Calculated properties

1. the reaction Ni(CH2CHCH2)2* → Ni(CH2CHCH2)(CH2CHCH)* + H* on Si-terminated NiSi2(111) precovered with 15.6 Ni per nm², 1.15 nm² cell: RPBE//rev-vdW-DF2 (remark: the barrier may be too low, as DFT didn't follow the whole path; it binds differently on the clean surface) difference in gas-referenced transition-state energy between the covered and clean surfaces (covered − clean) 0.01 eV
2. quartz (silicon dioxide) [P3<sub>2</sub>21, #154], magnesium substituting for silicon adjacent to phosphorus substituting for silicon (Mg<sub>Si</sub>–P<sub>Si</sub>), spin magnetic moments of 0 and 1 μB in charge states +1 and 0, respectively, metastable in charge state 0: HISS (remark: it has rearranged away from the named sites) ΔQ (+1/0) 12.38 amu^½ Å, largest shift in atomic position between the relaxed +1 and 0 charge states 1.29 angstrom
3. Br-doped wurtzite CdSe (P6₃mc) with Br on 1.39% of the Se sites (2.4×10²⁰ cm⁻³), non-SOC calculation, ordered array of charge-neutral dopants, undoped r2SCAN+rVV10 cell parameters: r²SCAN (remark: not checked against measurements) ε<sub>F</sub> − ε<sub>c</sub> 0.806 eV
4. short-circuited TiN(111)/ZrO<sub>2</sub>(001)/TiN(111) capacitor with a polar Pca2_1 film and N-terminated electrodes, 8 cation layers thick, TiN (NaCl structure) strained to the film's in-plane lattice, single-domain state, abrupt interfaces, polarization zero at cubic fluorite: r²SCAN+rVV10 (remark: the same calculation in HSE06 missed its lab check; an electrode reconstructed) Φ<sub>n</sub> (P pointing away from the interface) 2.39 eV, conduction-band offset from the electrode Fermi level (P toward the interface) 3.98 eV, p-type SBH (polarization away from the interface) 2.06 eV, hole injection barrier at the electrode to which the polarization points 0.47 eV
5. a bilayer of WSiGeN4 (N-Si-N-W-N-Ge-N from the bottom) on WSiGeN4 (N-Ge-N-W-N-Si-N from the bottom) sliding from AbBcBbA BcCaCcB to AbBcBbA CaAbAaC stacking, sites lettered from the bottom, anions in capitals: rev-vdW-DF2 (remark: not checked against measurements; this method probably binds layers somewhat too strongly) interlayer adhesion energy 23.58 meV/Å^2, barrier to relative in-plane translation of the layers 13.34 meV per unit cell, lateral sliding barrier divided by the in-plane cell area 1.760 meV/Å^2
6. ordered Hf<sub>0.5</sub>Zr<sub>0.5</sub>O<sub>2</sub> [Pc, #7], scandium substituting for hafnium (Sc<sub>Hf</sub>), polar orthorhombic phase, Hf and Zr in alternate (001) planes, charge +1, spin 1, about C1 symmetry, nucleus: Sc with 7 O at 2.08 to 2.25 Å, part of the defect, 2.15 Å from the atom with the most spin: r²SCAN on HSE06 geometries (remark: a lower, rearranged state exists) Voronoi spin population of the atom -0.021 electrons
7. reaction Sc(Me-amd)Cp2* + H* → Sc(Me-amd)(Cp)* + CpH* on Sc/Si-terminated ScSi(010) (axes c < a < b), Me-amd: N,N'-dimethylacetamidinate: harmonic transition-state theory on optB88-vdW//rev-vdW-DF2 (remark: the same calculation in rev-vdW-DF2 missed its lab check on barriers; the path may rise further; only an estimate, as no saddle converged) log10 of the reverse rate coefficient in s⁻¹ per surface site at 300 °C, for unit coverages of the reacting species -4.2
8. H-covered Rh(100) at a coverage of 10.5 H atoms/nm², starting from the clean surface, reaction H(g) → H(surface), 1.15 nm² supercell: RPBE//r²SCAN+rVV10 (remark: r2SCAN+rVV10 missed its lab check; r2SCAN+rVV10's magnetism here may be an artefact) avg. reaction energy, zero to current coverage -2.63 eV
9. W-for-Al substitution at the Σ3 (112)[1-10] STGB of L1_2 Al<sub>3</sub>Sc, solute swapped for an Al atom 0.9 Å from the plane of the boundary, one per 1.64 nm² of boundary area: r²SCAN (remark: not checked against measurements) impurity segregation energy with respect to a substitutional lattice site in bulk Al<sub>3</sub>Sc (negative if bound) 0.20 eV
10. ruthenium metal [P6<sub>3</sub>/mmc, #194], pair of substitutional silicon (replacing ruthenium) and interstitial oxygen atoms, supercell: 96 sites, separation: 1.67 Å, shared host neighbors: none, Ru neighbors of O: 3: RPBE on rescaled r²SCAN geometries (remark: not checked against measurements) binding energy (positive for attraction) 1.253 eV
11. bond-breaking step CH<sub>3</sub>CH<sub>2</sub>I* → CH<sub>2</sub>CH<sub>2</sub>I* + hydrogen adatom on iridium (111) with a preadsorbed PF<sub>3</sub> density of 2.9 nm⁻², supercell area of 1.03 nm²: r²SCAN+rVV10//rev-vdW-DF2 (remark: the same calculation in rev-vdW-DF2 missed its lab check on clean surfaces' barriers) E<sub>TS</sub> − E<sub>IS</sub>, with the adsorbed reactant as initial state 0.95 eV, reverse reaction barrier with respect to separately adsorbed products 1.03 eV, difference in gas-referenced transition-state energy between the covered and clean surfaces (covered − clean) 0.73 eV
12. the reaction Cu(acac)* + H* → Cu* + Hacac* on Al/Cu-terminated η2-CuAl(001) (axes b < c < a), Hacac: acetylacetone (enol), acac: acetylacetonate: harmonic transition-state theory on RPBE//rev-vdW-DF2 (remark: the saddle is only one stage's, and another may be higher; DFT didn't follow the whole path) log10 of the forward rate constant in s⁻¹ at 200 °C, per site at unit coverages -4.8, log10 of the forward rate constant in s⁻¹ at 300 °C, per site at unit coverages -1.7, log10 of the forward rate constant in s⁻¹ at 400 °C, per site at unit coverages 0.5, log10 of the reverse rate coefficient in s⁻¹ per surface site at 300 °C, for unit coverages of the reacting species 1.0
13. monoclinic hafnia [P2<sub>1</sub>/c, #14], barium substituting for hafnium adjacent to tantalum substituting for hafnium (Ba<sub>Hf</sub>–Ta<sub>Hf</sub>), total magnetic moment 0 μB for q = +1 and 1 μB for q = 0: r²SCAN (remark: one charge is never the lowest (negative U); such energies were too low in their lab check) vertical luminescence energy for conduction-band electron capture, initial defect charge +1 0.41 eV
14. ZB gallium(III) arsenide, boron substituting for gallium adjacent to oxygen substituting for arsenic (B<sub>Ga</sub>–O<sub>As</sub>), charge state 0, total spin 1/2, approximate point group C3v: HSE06 (remark: this charge is never the stable one) total arsenic spin population 0.13 electrons, total boron spin population 0.60 electrons, total gallium spin population 0.24 electrons, total oxygen spin population 0.03 electrons
15. reaction of water with Si(SiH<sub>3</sub>)<sub>3</sub>-Cl (a cluster model for silicon previously etched with a halogen) that breaks the Si-Cl bond in aqueous solution, associative mechanism, in pure water, 4 extra water molecules treated explicitly: ωB97M-V/SMD//B3LYP-D4 (remark: this method missed its lab check) gas-phase ΔE<sub>el</sub> part of the activation Gibbs energy at 25 °C -4.6 kJ/mol, solvation contribution to the Gibbs free energy of activation (implicit solvent, 25 °C) -25.8 kJ/mol, zero-point component ΔE<sub>ZPE</sub> of the Gibbs activation energy at 25 °C 8.5 kJ/mol, thermal enthalpy part of the Gibbs energy barrier at 25 °C 0.7 kJ/mol, −TΔS‡ at 25 °C 49.1 kJ/mol
16. wurtzite Al<sub>0.67</sub>Sc<sub>0.33</sub>N(0001) film sandwiched between Ti-terminated TiN(111) electrodes under short-circuit conditions, 8 cation planes thick, ordered alloy with zigzag chains of the rarer cation, rock-salt TiN strained to fit the film, abrupt single-domain model, with 1 N removed and 1 O added for each outermost cation at its top interface, polarized toward the top interface, planes counted from the interface that the polarization points away from: r²SCAN+rVV10 (remark: not checked against measurements; the electrode is strained by up to 5.6%) DOS(E<sub>F</sub>) of cation plane 1 0.052 per eV per cation, DOS(E<sub>F</sub>) of cation plane 2 0.0088 per eV per cation, DOS(E<sub>F</sub>) of cation plane 3 0.0011 per eV per cation, DOS(E<sub>F</sub>) of cation plane 4 0.00025 per eV per cation, DOS(E<sub>F</sub>) of cation plane 5 0.00019 per eV per cation, DOS(E<sub>F</sub>) of cation plane 6 0.0017 per eV per cation
17. molybdenum disilicide [I4/mmm, #139], Si excess of 0.2 at.%: r²SCAN + transition-state theory with r²SCAN vibrations (remark: this method missed its lab check on diffusion in compounds; may not be converged with the cell's size; a lower path may exist) E<sub>a</sub> of Si net-transport diffusivity (not tracer) at 300 °C, ⊥ c 4.15 eV, lg(D<sub>⊥c</sub>/(cm²/s)) of Si, net-transport non-tracer diffusivity, T = 100 °C -55.5, lg(D<sub>⊥c</sub>/(cm²/s)) of Si, net-transport non-tracer diffusivity, T = 300 °C -35.9, lg(D<sub>⊥c</sub>/(cm²/s)) of Si, net-transport non-tracer diffusivity, T = 400 °C -30.5, pre-exponential factor of the net-transport (non-tracer) diffusion coefficient of Si in the basal plane 4 cm²/s, basal-plane activation volume ΔV* of the net-transport diffusion coefficient of Si (not the tracer coefficient) 1.28 atomic volumes
18. silicon migration along a Σ5 [001](210) symmetric tilt grain boundary of bcc-W: PBEsol (remark: the same calculation in r2SCAN missed its lab check) sum of migration energy along [1-20] and any defect formation energy 4.42 eV
19. surface reaction H<sub>2</sub>O_ads → OH_ads + H_ads on Mo(321) with 7.2 × 10¹⁴ cm⁻² of preadsorbed Cl, supercell area of 1.11 nm²: optB88-vdW//rev-vdW-DF2 (remark: the same calculation in rev-vdW-DF2 missed its lab check on clean surfaces' barriers) E<sub>TS</sub> − E<sub>IS</sub>, with the adsorbed reactant as initial state 0.32 eV, reverse reaction barrier with respect to separately adsorbed products 1.59 eV, difference in gas-referenced transition-state energy between the covered and clean surfaces (covered − clean) 0.10 eV
20. adlayer of EtCp on Al-terminated Ni2Al3(10-11), supercell area of 1.93 nm²: optB88-vdW//rev-vdW-DF2 (remark: not checked against measurements) mean energy of formation per adsorbate from CH<sub>4</sub>(g) and H<sub>2</sub>(g) at 0.5 per nm² 5.20 eV, mean energy of formation per adsorbate from CH<sub>4</sub>(g) and H<sub>2</sub>(g) at 1.0 per nm² 5.24 eV, mean energy of formation per adsorbate from CH<sub>4</sub>(g) and H<sub>2</sub>(g) at 1.6 per nm² 5.36 eV, mean energy of formation per adsorbate from CH<sub>4</sub>(g) and H<sub>2</sub>(g) at 2.1 per nm² 5.40 eV, mean energy of formation per adsorbate from CH<sub>4</sub>(g) and H<sub>2</sub>(g) at 2.6 per nm² 5.53 eV, mean energy of formation per adsorbate from CH<sub>4</sub>(g) and H<sub>2</sub>(g) at 3.1 per nm² 5.76 eV
21. α-germanium, substitutional bismuth impurity adjacent to a substitutional phosphorus impurity (Bi<sub>Ge</sub>–P<sub>Ge</sub>), total magnetic moment 1 μB for q = +1 and 0 μB for q = 0: DD-r²SCAN (remark: one charge is never the lowest (negative U); it has rearranged away from the named sites; one vibration describes it poorly; from an extrapolated curve; such values missed their lab check) Huang–Rhys S of the final charge state +1 after a vertical transition at the geometry of charge state 0 42, Huang–Rhys S of the final charge state 0 after a vertical transition at the geometry of charge state +1 27
22. pristine copper (111) substrate, N atom (bonded to 2 C and Zr; N-C 1.44 to 1.45 Å, N-Zr 2.05 Å) of intact adsorbed Zr(NMe2)4, 0.67 nm⁻² coverage: RPBE ΔSCF on r²SCAN+rVV10 geometries (remark: not checked against measurements) N 1s BE shift (adsorbate-free surface WF added, ref. N bonded to 2 C and Zr in TDMAZ gas) -0.22 eV
23. dissociation step cyclo[C(CH<sub>3</sub>)(SiCl)CHCHCHCH]_ads → CpMe_ads + SiCl_ads on the PtSi(011) slab terminated by Si (bulk cell axes b < a < c): harmonic transition-state theory on RPBE//rev-vdW-DF2 (remark: the surface itself rearranges) log10(k<sub>f</sub>/s⁻¹) at 200 °C 8.4, log10(k<sub>f</sub>/s⁻¹) at 300 °C 9.3, log10(k<sub>f</sub>/s⁻¹) at 400 °C 10.0
24. β-Ga2O3 [C2/m], Li on Ga's site next to N on O's site, charge +2, spin 1/2, on the Ga site with 4 O at a mean 1.84 Å and the O site with 3 Ga at a mean 1.87 Å, about C1 symmetry, nucleus: Ga with 4 O at 1.83 to 1.88 Å, 5.49 Å from the atom with the most spin: HSE06 e²qQ/h for ⁶⁹Ga 14.6 MHz, asymmetry of the EFG tensor 0.36, Voronoi spin population of the atom 0.001 electrons, spin-up minus spin-down p occupation in the atom's PAW sphere 0.001 electrons